Simulation summary

| compound | space group | case | theory | remark | result |
|---|---|---|---|---|---|
| rh-In₂O₃ | - | +0.75% biaxial strain in the (11-20) plane | PET-OMAD-S+D3(BJ) (machine-learned potential) | - | E(ε) − E(0) 1.025 meV per atom; mean biaxial stress (tension positive) 1.715 GPa |
| Sn₃TeSe₈ | R3̄m | +2.25% shear strain between [11-20] and [0001] | r2SCAN+D3(BJ)-ATM | - | E(ε) − E(0) 0.302 meV per atom; shearing stress (τ) 0.161 GPa |
| Ga₂AlPAs₂ | I4̄m2 | +1.6% biaxial strain in the (001) plane | BEEF-vdW | - | E(ε) − E(0) 3.851 meV per atom; mean biaxial stress (tension positive) 1.726 GPa |
| Heusler Co₂MnGa | - | +3% uniaxial strain along [111] | hybrid DFT (HSE06) | doubtful | E(ε) − E(0) 8.485 meV per atom; σ (uniaxial, tension positive) 6.174 GPa |
| CaSnS₂ | P4/mmm | +3% biaxial strain in the (001) plane | BEEF-vdW | - | E(ε) − E(0) 15.60 meV per atom; mean biaxial stress (tension positive) 3.191 GPa |
| Mg3BN3 | P63/mmc | +3% uniaxial strain along [1-100] | mBEEF | - | E(ε) − E(0) 4.161 meV per atom; σ (uniaxial, tension positive) 3.881 GPa |
| GaAl₃N₄ | P4̄3m | +1.5% biaxial strain in the (001) plane | PET-MAD-S 1.6 (machine-learned potential) | - | E(ε) − E(0) 4.393 meV per atom; mean biaxial stress (tension positive) 4.233 GPa |
| phi-AgIn₂ | - | -2% biaxial strain in the (001) plane | DFT (PBEsol) | doubtful: the k-mesh, or the interpolation on it, may be too coarse | E(ε) − E(0) 6.327 meV per atom |
| Ba₂CuAgCd₂S₅ | Cm | +2.25% biaxial strain in the (001) plane, other dimensions held | DFT (r2SCAN) | - | E(ε) − E(0) 8.940 meV per atom; mean biaxial stress (tension positive) 2.546 GPa |
| ScZn2SbO6 | R3 | +3.6% uniaxial strain along [0001], other dimensions held | DFT (r2SCAN) | - | E(ε) − E(0) 11.48 meV per atom; σ (uniaxial, tension positive) 8.904 GPa |
| TiAu₄ | I4/m | +0.75% uniaxial strain along [100] | EAM (force field) | - | E(ε) − E(0) 0.138 meV per atom; σ (uniaxial, tension positive) 0.342 GPa |
| SrMg₄Sc | F4̄3m | +0.8% uniaxial strain along [110] | PET-OMat-S (machine-learned potential) | - | E(ε) − E(0) 0.222 meV per atom; σ (uniaxial, tension positive) 0.312 GPa |
| ZnAlAsS | R3m | -2.4% biaxial strain in the (0001) plane | DFT (PBEsol) | - | E(ε) − E(0) 12.83 meV per atom; mean biaxial stress (tension positive) -3.966 GPa |
| LiLa₂AuO₂Se₂ | P4̄m2 | +1.6% biaxial strain in the (001) plane | MACE-MPA-0 (machine-learned potential) | - | E(ε) − E(0) 3.660 meV per atom; mean biaxial stress (tension positive) 1.854 GPa |
| TaAs | I4₁md | +1.5% shear strain between [001] and [110] | r2SCAN50 | - | E(ε) − E(0) -5.877 meV per atom; shearing stress (τ) 0.352 GPa |
| Al2SiTe | I-42d | +1.5% shear strain between [001] and [100] | rSCAN | - | E(ε) − E(0) 0.776 meV per atom; shearing stress (τ) 0.627 GPa |
| Li₃N | Pm3̄m | +1.5% uniaxial strain along [001] | DFT-LDA | - | E(ε) − E(0) 1.167 meV per atom; σ (uniaxial, tension positive) 1.703 GPa |
| SnSi₇ | R3m | -1% biaxial strain in the (0001) plane | PET-MAD-S 1.6 (machine-learned potential) | - | E(ε) − E(0) 2.409 meV per atom; mean biaxial stress (tension positive) -1.798 GPa |
| 2H-YCuO2 | P63/mmc | +0.8% biaxial strain in the (10-10) plane | PET-OMat-S (machine-learned potential) | - | E(ε) − E(0) 1.690 meV per atom; mean biaxial stress (tension positive) 2.110 GPa |
| Rb₂Zn₂OSe₂ | C2/m | +2% uniaxial strain along [100] | DFT (PBEsol) | - | E(ε) − E(0) 2.359 meV per atom; σ (uniaxial, tension positive) 1.601 GPa |
| Ag₃CuIn₂ | Pm | +2.25% shear strain between [001] and [010] | PET-OMat-S (machine-learned potential) | - | E(ε) − E(0) 0.594 meV per atom; shearing stress (τ) 0.422 GPa |
| CsPbTlCl₆ | P312 | +2% biaxial strain in the (11-20) plane | DFT (r2SCAN) | - | E(ε) − E(0) 0.824 meV per atom; mean biaxial stress (tension positive) 0.184 GPa |
| Al₂GeTe | I4̄2d | +0.75% shear strain between [100] and [001] | optPBE-vdW | - | E(ε) − E(0) 0.164 meV per atom; shearing stress (τ) 0.272 GPa |
| CdZn2S3 | I-4m2 | +1.5% biaxial strain in the (001) plane | vdW-DF-cx | - | E(ε) − E(0) 1.843 meV per atom; mean biaxial stress (tension positive) 0.998 GPa |
| SrIrZn₂ | R3m | -4.5% biaxial strain in the (0001) plane | SevenNet-l3i5 (machine-learned potential) | - | E(ε) − E(0) 55.74 meV per atom; mean biaxial stress (tension positive) -8.625 GPa |
| tetragonal PbTiO₃ | - | -3.6% uniaxial strain along [100] | DFT (r2SCAN) | - | E(ε) − E(0) 5.722 meV per atom; σ (uniaxial, tension positive) -4.122 GPa |
| YAgSe₂ | C2/m | -0.5% biaxial strain in the (010) plane | DFT (r2SCAN) | - | E(ε) − E(0) 0.322 meV per atom; mean biaxial stress (tension positive) -0.399 GPa |
| zinc blende GaAs | F4̄3m | +6.75% shear strain between [001] and [110] | optPBE-vdW | - | E(ε) − E(0) 16.62 meV per atom; shearing stress (τ) 3.291 GPa |
| B₃N₂P | Imm2 | +3.6% biaxial strain in the (100) plane, other dimensions held | MACE-MPA-0 (machine-learned potential) | - | E(ε) − E(0) 42.86 meV per atom; mean biaxial stress (tension positive) 23.34 GPa |
| HgZnCdSe₃ | Cc | -2% uniaxial strain along [010] | DFT (PBEsol) | - | E(ε) − E(0) 1.769 meV per atom; σ (uniaxial, tension positive) -1.079 GPa |
| InAl3Sb4 | I-42m | +2% biaxial strain in the (100) plane | DFT (PBEsol) | - | E(ε) − E(0) 5.410 meV per atom; mean biaxial stress (tension positive) 1.396 GPa |
| YAgSn₂S₄ | P2/m | +2% uniaxial strain along [001], other dimensions held | DFT-LDA | - | E(ε) − E(0) 3.413 meV per atom; σ (uniaxial, tension positive) 2.487 GPa |